compound  space group  case  functional  remark  result
a-In–Ga–Zn–O with cation ratio In:Ga:Zn = 2:3:1  -  O atom (neighbours Ga at 1.86 Å (which has 4 O), Ga at 2.06 Å (6 O), In at 2.20 Å (5 O), In at 2.23 Å (5 O)), pristine, quenched model 4  r2SCAN ΔSCF  not checked against measurements; a learned potential made the glass  core-level O 1s binding-energy shift (relative to its element's mean in the defect-free film) 0.58 eV
amorphous In-Zn oxide (In:Zn = 1:2)  -  O atom (neighbours Zn at 1.96 Å (which has 4 O), Zn at 1.99 Å (4 O), Zn at 1.99 Å (5 O), In at 2.19 Å (4 O); 2.51 Å from the defect) at an O vacancy with one H 2.9 Å away (charge -1; as H on metal; the missing O was bonded to 1 In and 3 Zn; the metals nearest to the vacant site are Zn at 1.5 Å, Zn at 1.6 Å, Zn at 1.9 Å, In at 2.7 Å and In at 2.9 Å)  r2SCAN ΔSCF  not checked against measurements; a learned potential made the glass; metals trap two of the electrons, and in HSE06 such forms are almost never as stable as charge +1; without the cell's charged background, about 0.2 eV higher per unit of positive charge  core-level O 1s binding-energy shift (relative to its element's mean in the defect-free film) -0.03 eV
pristine wurtzite ZnO(10-10)  -  O atom (in C9H21O3Ti; bonded to C and Ti, and to Zn of the surface; one of 2 alike) of the adsorbed product of the step Ti(OiPr)4 → Ti(OiPr)3* + OiPr*, surface coverage 0.75 nm⁻²  PBEsol ΔSCF on r2SCAN+rVV10 geometries  not checked against measurements; the product may have lower forms  core-level O 1s binding-energy shift (relative to O bonded to C and Ti in gaseous Ti(OiPr)4) 0.14 eV
a-In–Ga–Zn–O with cation ratio In:Ga:Zn = 1:3:6  -  random atom, without defects  HSE06 ΔSCF on r2SCAN geometries  not checked against measurements; a learned potential made the glass  core-level O 1s binding-energy shift (relative to its element's mean in the defect-free film, mean over 64 sites) -0.04 eV; core-level O 1s binding-energy shift (relative to its element's mean in the defect-free film, lowest of 64 sites) -1.24 eV; core-level O 1s binding-energy shift (relative to its element's mean in the defect-free film, highest of 64 sites) 1.36 eV; scatter (1σ) of the core-level O 1s binding-energy shift (over 64 sites) 0.47 eV; core-level O 1s binding-energy shift (relative to its element's mean in the defect-free film, mean over the 8 sites where it's bonded to 2 Ga and 1 Zn) 0.44 eV; core-level O 1s binding-energy shift (relative to its element's mean in the defect-free film, mean over the 3 sites where it's bonded to 2 Ga and 2 Zn) 0.68 eV
amorphous In-Ga-O with In:Ga = 3:1  -  O atom (of those within 4 Å) whose 1s level changes most at an O vacancy holding one H (charge -1; with two electrons trapped on metals)  HSE06 ΔSCF on r2SCAN geometries  not checked against measurements; a learned potential made the glass; without the cell's charged background, about 0.2 eV higher per unit of positive charge; most sites may ionize in a larger cell; some sites aren't minima in HSE06; some sites include a lasting rearrangement of the glass; most sites are probably less stable than at charge +1  core-level O 1s binding-energy shift (relative to its element's mean in the defect-free film, mean over 18 sites) -0.30 eV; core-level O 1s binding-energy shift (relative to its element's mean in the defect-free film, lowest of 18 sites) -0.93 eV; core-level O 1s binding-energy shift (relative to its element's mean in the defect-free film, highest of 18 sites) 0.47 eV; core-level O 1s binding-energy shift (relative to its element's mean in the defect-free film, mean over the 5 sites where it's bonded to 2 In and 1 Ga) -0.12 eV; core-level O 1s binding-energy shift (relative to its element's mean in the defect-free film, mean over the 7 sites where it's bonded to 3 In) -0.66 eV; core-level O 1s binding-energy shift (relative to its element's mean in the defect-free film, mean over the 3 sites where it's bonded to 3 In and 1 Ga) -0.07 eV
amorphous HfO2 on amorphous Al2O3  -  O atom (bonded to 2 Al at 1.75 to 1.77 Å with an angle of 110°; 4.8 Å into the amorphous Al2O3 from the interface) in a stack  r2SCAN ΔSCF on HSE06 geometries  atoms' shifts narrowly missed their lab check; one small model of the interface  core-level O 1s binding-energy shift (relative to the mean line inside the amorphous Al2O3) -0.45 eV
cubic Y<sub>2</sub>O<sub>3</sub>  No. 206  nitrogen–silicon complex (NO–SiY), charge 0, on the Y site with 6 O at 2.25 to 2.33 Å, atom: O with 1 Si at 1.73 Å and 3 Y at 2.43 to 2.47 Å, 1.7 Å from the defect  HSE06 ΔSCF on r2SCAN geometries  such values missed their lab check  core-level O 1s binding-energy shift (relative to the perfect crystal) 0.89 eV
monoclinic HfO2  P21/c  Mg on Hf's site next to S on O's site, charge 0, on the O site with 3 Hf at 2.04 to 2.14 Å, atom: O with 1 S at 1.70 Å, 1 Mg at 2.10 Å and 2 Hf at 2.20 to 2.45 Å, 1.7 Å from the defect  HSE06 ΔSCF on r2SCAN geometries  such values missed their lab check  core-level O 1s binding-energy shift (relative to the same site in the perfect crystal) 1.71 eV; core-level O 1s binding-energy shift (relative to the mean over O's sites in the perfect crystal) 1.46 eV
amorphous In-Ga oxide (In:Ga = 1:5)  -  O atom (of a hydroxyl; neighbours Ga at 2.02 Å (which has 5 O), Ga at 2.15 Å (5 O), In at 2.32 Å (6 O); H at 0.991 Å; 0.99 Å from the defect) at interstitial H (charge +1; as a hydroxyl; nearest metals Ga at 2.5 Å, Ga at 2.6 Å, In at 2.8 Å, Ga at 2.8 Å and Ga at 2.8 Å)  r2SCAN ΔSCF  a learned potential made the glass; includes a lasting rearrangement of the glass; without the cell's charged background, about 0.2 eV higher per unit of positive charge  core-level O 1s binding-energy shift (relative to its element's mean in the defect-free film) 1.31 eV
monoclinic HfO2(001) on amorphous SiO2  -  O atom (bonded to 4 Hf at 2.09 to 2.26 Å; 2.1 Å from the defect's centre; 5.2 Å into the monoclinic HfO2 from the interface) at interstitial H (charge -1; 4.5 Å into the monoclinic HfO2 from the interface) in a stack  HSE06 ΔSCF  atoms' shifts narrowly missed their lab check; one small model of the interface  core-level O 1s binding-energy shift (relative to the same atom without the defect) -0.63 eV
amorphous In-Zn-O with In:Zn = 1:5  -  O atom (of those within 4 Å) whose 1s level changes most at an O vacancy holding two H (charge 0)  LAK ΔSCF on r2SCAN geometries  not checked against measurements; a learned potential made the glass  core-level O 1s binding-energy shift (relative to its element's mean in the defect-free film, mean over 6 sites) -0.37 eV; core-level O 1s binding-energy shift (relative to its element's mean in the defect-free film, lowest of 6 sites) -0.83 eV; core-level O 1s binding-energy shift (relative to its element's mean in the defect-free film, highest of 6 sites) 0.19 eV; scatter (1σ) of the core-level O 1s binding-energy shift (over 6 sites) 0.36 eV
wurtzite BeO  No. 186  boron–boron complex (BBe–BBe), charge 0, atom: O with 1 B at 1.40 Å and 2 Be at 1.57 to 1.58 Å, 1.4 Å from the defect  HSE06 ΔSCF on r2SCAN geometries  such values missed their lab check  core-level O 1s binding-energy shift (relative to the perfect crystal) -0.71 eV
SiO2 on Si0.75Ge0.25(110) strained to Si  -  O atom (bonded to 1 B at 1.36 Å and 1 Si at 1.63 Å with an angle of 141°; bonded to the added B; 1.7 Å into the amorphous SiO2 from the interface) at a Si dangling bond (backed by two O and one Si) with B in place of the Si (charge 0; 1.1 Å into the amorphous SiO2 from the interface) in a stack  PBEsol ΔSCF on HSE06 geometries  atoms' shifts narrowly missed their lab check; one small model of the interface  core-level O 1s binding-energy shift (relative to the mean line inside the amorphous SiO2 without the defect) -0.36 eV; initial-state part of the O 1s shift (relative to the mean line inside the amorphous SiO2 without the defect) 0.33 eV; final-state (screening) part of the O 1s shift (relative to the mean line inside the amorphous SiO2 without the defect) -0.69 eV
hydroxylated α-Al2O3(0001), with 15.3 bridging OH per nm²  -  O atom (in C3H7AlO; bonded to C and Al) of the adsorbed product of the step O-H* + O-AlMe(OiPr)* → (O)2Al(OiPr)* + CH4 (earlier: AlMe2(OiPr) monomer binds at O-H and loses Me as CH4), coverage 0.73 per nm²  r2SCAN ΔSCF on r2SCAN+rVV10 geometries  its lab check passed, but had no case like this; the product may have lower forms  core-level O 1s binding-energy shift (relative to the substrate's own line) 0.55 eV; initial-state part of the O 1s shift (relative to the substrate's own line) -0.04 eV; final-state (screening) part of the O 1s shift (relative to the substrate's own line) 0.59 eV
bare, unpassivated (101) surface of the anatase polymorph of TiO<sub>2</sub>  -  O atom (in C9H21O3Ti; bonded to C and Ti) of the adsorbed product of the step Ti(OiPr)4 → Ti(OiPr)3* + OiPr*, surface coverage 0.86 nm⁻²  PBEsol ΔSCF on r2SCAN+rVV10 geometries  not checked against measurements; the product may have lower forms  core-level O 1s binding-energy shift (relative to O bonded to C and Ti in gaseous Ti(OiPr)4) 0.91 eV
amorphous In<sub>2</sub>O<sub>3</sub>  -  O atom (of a hydroxyl; neighbours In at 2.34 Å (which has 6 O), In at 2.37 Å (6 O), In at 2.38 Å (5 O), In at 2.48 Å (6 O); H at 0.983 Å; 0.98 Å from the defect) at interstitial H (charge -1; as a hydroxyl; nearest metals In at 2.4 Å, In at 2.6 Å, In at 2.6 Å, In at 2.9 Å and In at 2.9 Å)  r2SCAN ΔSCF  a learned potential made the glass; it may ionize in a larger cell; metals trap two of the electrons, and in HSE06 such forms are almost never as stable as charge +1; includes a lasting rearrangement of the glass; without the cell's charged background, about 0.2 eV higher per unit of positive charge  core-level O 1s binding-energy shift (relative to its element's mean in the defect-free film) 1.11 eV
amorphous In-Ga-Zn oxide (In:Ga:Zn = 1:4:1)  -  O atom (of a hydroxyl; neighbours Ga at 2.03 Å (which has 5 O), Ga at 2.06 Å (5 O), In at 2.49 Å (5 O); H at 0.983 Å; 0.98 Å from the defect) at interstitial H (charge -1; as a hydroxyl; nearest metals Ga at 2.4 Å, Ga at 2.5 Å, Ga at 2.6 Å, Ga at 3.0 Å and In at 3.1 Å)  HSE06 ΔSCF on r2SCAN geometries  a learned potential made the glass; metals trap two of the electrons, and in HSE06 such forms are almost never as stable as charge +1; without the cell's charged background, about 0.2 eV higher per unit of positive charge  core-level O 1s binding-energy shift (relative to its element's mean in the defect-free film) 1.32 eV
clean GaAs(110)  -  O atom (bonded to Ga and As of the surface; accepting an H bond from O) of reacted H2O2 (split into H2O (on Ga) and O (on As and Ga)), surface coverage 0.74 nm⁻²  r2SCAN ΔSCF on r2SCAN+rVV10 geometries  not checked against measurements; other products may be lower  core-level O 1s binding-energy shift (relative to O bonded to H and O in gaseous H2O2) -5.69 eV; initial-state part of the O 1s shift (relative to O bonded to H and O in gaseous H2O2) -1.31 eV; final-state (screening) part of the O 1s shift (relative to O bonded to H and O in gaseous H2O2) -4.38 eV
HfO<sub>2</sub> (amorphous) on WSe<sub>2</sub> (monolayer)  -  O atom (bonded to 3 Hf at 2.14 to 2.23 Å; 5.1 Å from the defect's centre; 2.8 Å into the amorphous HfO2 from the interface) at interstitial H (charge -1; 1.2 Å into the amorphous HfO2 from the interface) in a stack  r2SCAN ΔSCF on HSE06+D3(BJ) geometries  atoms' shifts narrowly missed their lab check; one small model of the interface  core-level O 1s binding-energy shift (relative to the same atom without the defect) -0.23 eV
GaN(10-10) with 1 ML of NH<sub>2</sub> on Ga and 1 ML of H on N (1 ML = one per top-layer atom of that element)  -  O atom (in CO; bonded to C; accepting an H bond from N) of reacted CO (turned into CH2NO (with NH2 from the slab, on Ga)), surface coverage 1.01 nm⁻²  HSE06 ΔSCF on r2SCAN+rVV10 geometries  not checked against measurements; other products may be lower  core-level O 1s binding-energy shift (relative to O bonded to C in gaseous CO) -7.25 eV
non-crystalline HfO<sub>2</sub> layer over a non-crystalline In<sub>3</sub>GaZn<sub>2</sub>O<sub>8</sub> underlayer  -  O atom (bonded to 3 Hf at 2.04 to 2.12 Å; 1.3 Å from the defect's centre; 5.4 Å into the amorphous HfO2 from the interface) at an O vacancy (charge +2; 5.5 Å into the amorphous HfO2 from the interface) in a stack  PBEsol ΔSCF on HSE06 geometries  atoms' shifts narrowly missed their lab check; one small model of the interface; includes a wider rearrangement of the stack; atoms move off their sites  core-level O 1s binding-energy shift (relative to the mean line inside the amorphous HfO2 without the defect) 0.26 eV; initial-state part of the O 1s shift (relative to the mean line inside the amorphous HfO2 without the defect) 0.22 eV; final-state (screening) part of the O 1s shift (relative to the mean line inside the amorphous HfO2 without the defect) 0.04 eV
amorphous Ga-Zn-O with Ga:Zn = 5:1  -  O atom (neighbours Ga at 1.82 Å (which has 4 O), Ga at 1.87 Å (4 O), Ga at 2.06 Å (5 O)), pristine, quenched model 3  LAK ΔSCF on r2SCAN geometries  not checked against measurements; a learned potential made the glass  core-level O 1s binding-energy shift (relative to its element's mean in the defect-free film) 0.37 eV
Ru(0001) with one hcp-bound O atom per four top-layer Ru atoms (2×2 periodicity)  -  O atom (bonded to C and Si) of intact adsorbed Si(nPr)(OMe)3, surface coverage 0.57 nm⁻²  PBEsol ΔSCF on r2SCAN+rVV10 geometries  not checked against measurements  core-level O 1s binding-energy shift (relative to O bonded to C and Si in gaseous Si(nPr)(OMe)3, after adding the adsorbate-free surface's work function) 0.13 eV
Al2O3 on 4H-SiC(0001)  -  O atom (bonded to 3 Al at 1.76 to 1.94 Å; 5.4 Å from the defect's centre; 2.9 Å into the amorphous Al2O3 from the interface at the Si face (0001) of 4H-SiC) at interstitial H (charge +1; 4.0 Å into the amorphous Al2O3 from the interface at the Si face (0001) of 4H-SiC) in a stack  HSE06 ΔSCF  atoms' shifts narrowly missed their lab check; one small model of the interface  core-level O 1s binding-energy shift (relative to the mean line inside the amorphous Al2O3 without the defect) -0.38 eV